At the DFT (r2SCAN) level, an O atom (bonded to 1 In and 3 Zn; 3.61 Å from the defect) at interstitial H (charge +1; as a hydroxyl; nearest metals Ga at 2.3 Å, Ga at 2.7 Å, Zn at 2.7 Å, In at 2.8 Å and Zn at 3.0 Å) in amorphous InGaZnO4 (cooled at 270 K/ps) (remark: not checked against measurements; a learned potential made the glass; without the cell's charged background, about 0.2 eV higher per unit of positive charge; with the core hole its sign may differ) shows an O 1s binding energy shift in the initial-state approximation, relative to the O mean in the pristine film of -0.12 eV and a defect-induced initial-state shift in the O 1s binding energy of the same atom of 0.21 eV.